Calculated properties

a-InGaO (In:Ga = 1:1), O atom (of a hydroxyl; neighbours Ga at 1.87 Å (which has 4 O), Ga at 1.88 Å (4 O); H at 1.014 Å; 1.01 Å from the defect) at interstitial H (charge +1; as a hydroxyl; nearest metals Ga at 2.3 Å, Ga at 2.4 Å, Ga at 2.7 Å, Ga at 2.8 Å and In at 2.9 Å), broadened by 1 eV, energy scale aligned to the experimental peak of ZnO; r²SCAN with half a core hole (remark: such values missed their lab check; a learned potential made the glass); oxygen K-edge XAS onset (0.25 Mb cross-section threshold): 534.60 eV; spectral centroid Ec of the oxygen K-edge absorption in the range 528 to 548 eV: 540.73 eV; position of the 1st of 2 absorption peaks at the O K edge: 539.3 eV; hν at the 2nd of 2 O K-edge absorption maxima: 541.7 eV
isolated P adatom on Rh(111); transition-state theory on PBEsol (remark: the same calculation in r2SCAN+rVV10 missed its lab check on barriers); site-to-site jump frequency per path along the easiest direction at 25 °C: 210000 s⁻¹; site-to-site jump frequency per path along the easiest direction at 100 °C: 6.5e+06 s⁻¹; site-to-site jump frequency per path along the easiest direction at 250 °C: 3.3e+08 s⁻¹; site-to-site jump frequency per path along the easiest direction at 400 °C: 2.9e+09 s⁻¹